DFT results

compound, space group, system, theory, remark, result
monoclinic HfO2, P21/c, "P on O's site, on the O site with 3 Hf neighbours at a mean 2.08 Å, net spin 0 μB at charge +7 and 1 μB at charge +6", HISS, it has rearranged away from the named sites; one charge is never the lowest (negative U); an unsure charge correction, total mass-weighted distortion ΔQ (+7/+6) 3.87 amu^½ Å; maximum ionic displacement between the +7 and +6 charge states 0.52 Å
wurtzite GaN, P63mc, "Ga self-interstitial, net spin 1 μB at charge +2 and 0 μB at charge +1", DD-r²SCAN, -, total mass-weighted distortion ΔQ (+2/+1) 6.47 amu^½ Å; maximum ionic displacement between the +2 and +1 charge states 0.69 Å
alpha-quartz SiO2, -, "B incorporated on the Si sublattice, net spin 1 μB at charge 0 and 0 μB at charge -1", HSE06, -, total mass-weighted distortion ΔQ (0/-1) 4.40 amu^½ Å; maximum ionic displacement between the 0 and -1 charge states 0.63 Å
4H-SiC, -, "O incorporated on the C sublattice, on the hexagonal site of C, net spin 0 μB at charge +2 and 1 μB at charge +1", r2SCAN, -, total mass-weighted distortion ΔQ (+2/+1) 2.23 amu^½ Å; maximum ionic displacement between the +2 and +1 charge states 0.44 Å
beta-Si3N4, -, "Re incorporated on the Si sublattice, net spin 0 μB at charge -1 and 1 μB at charge -2, in a metastable form at charge -1", HISS, one charge is never the lowest (negative U), total mass-weighted distortion ΔQ (-1/-2) 2.27 amu^½ Å; maximum ionic displacement between the -1 and -2 charge states 0.15 Å
wurtzite AlN, -, "Ru incorporated on the Al sublattice, net spin 2 μB at charge -1 and 3 μB at charge -2", DD-r²SCAN, the spin is unsure, total mass-weighted distortion ΔQ (-1/-2) 4.84 amu^½ Å; maximum ionic displacement between the -1 and -2 charge states 0.46 Å
diamond cubic Si, Fd-3m, "interstitial B, net spin 1 μB at charge 0 and 0 μB at charge -1", HSE06, one charge is never the lowest (negative U), total mass-weighted distortion ΔQ (0/-1) 2.18 amu^½ Å; maximum ionic displacement between the 0 and -1 charge states 0.26 Å
InGaZnO4, P2/m, "S on O's site, with its cations ordered, on the O site with 1 Ga + 3 In neighbours at a mean 2.15 Å, net spin 0 μB at charge +6 and 1 μB at charge +5, in a metastable form at charge +6", HISS, it has rearranged away from the named sites; the same atoms are lower as another defect; one charge is never the lowest (negative U); an unsure charge correction, total mass-weighted distortion ΔQ (+6/+5) 6.35 amu^½ Å; maximum ionic displacement between the +6 and +5 charge states 0.52 Å